| compound | space group | functional | remark | electronic DOS in a window of about ±0.2 eV centered on the Fermi energy [states/eV per atom] |
|---|---|---|---|---|
| CuSbF4 | Cmmm, No. 65 | PBE+rVV10L | doubtful | 0.461 |